{"compound": "ZrTiRh4Zn2", "space_group": "No. 123", "method": "DFT (r2SCAN)", "reflectance (450 nm) [%]": 52, "reflectance (550 nm) [%]": 36, "reflectance (633 nm) [%]": 52, "reflectance (650 nm) [%]": 54}
{"compound": "YPd12B4", "space_group": "Im-3", "method": "DFT (r2SCAN)", "nearest neighbours (Pd–B) [Å]": 2.11, "nearest neighbours (Y–Pd) [Å]": 2.90}
{"compound": "Sr3ScAs3", "space_group": "No. 62", "method": "hybrid DFT (HSE06)", "calculated band gap [eV]": 1.84}
{"compound": "NiAu2Ga2", "space_group": "P21/m", "method": "DFT (r2SCAN)", "width of hyperbolic range [eV]": 0.00, "mean interband ε2 from 800 to 2500 nm": 47}